Compound  Symmetry  Functional  Band center of the strongest IR absorption [1/cm]  Integrated molar absorption coefficient of the strongest IR band [km/mol]  IR intensity summed over all modes [km/mol]  Highest longitudinal-optic (LO) polar mode frequency [1/cm]
RbBe2B2O4(BO3)  #31  r2SCAN  1172  1159  11113  1581
BaSbO2Cl  #63  r2SCAN  331  1249  2671  621
La2Al2GeS8  #36  r2SCAN  467  650  6159  502
Cs4CdNi3F12  #166  r2SCAN+U and HSE06  392  1342  3715  464
AlVF5  #71  r2SCAN+U and HSE06  659  666  2253  813
Ba2SrS3  #164  r2SCAN+rVV10 and r2SCAN  162  1232  2184  269
EuAl2Cl8  P2/c  r2SCAN+rVV10 and HSE06  483  550  2161  544
BaBiO2I  #63  r2SCAN  267  1466  2952  551
BaSn2S5  #56  r2SCAN+rVV10 and r2SCAN  241  423  2850  358
MgMn(CO3)2  #148  r2SCAN+U and HSE06  1424  5610  7574  1589
MgMo2O2(PO4)2  P1  r2SCAN+U and HSE06  555  2920  17749  1209
CaCrO4  #63  r2SCAN  854  1144  3767  1026
SnS2  #166  r2SCAN+rVV10 and r2SCAN  208  1091  1191  361
Bi2(SeO3)3  P21/c  r2SCAN  673  1269  10710  822
In2CrVO6  #146  r2SCAN+U and HSE06  464  3789  8643  684
LaAsO3  #11  r2SCAN  630  812  3802  762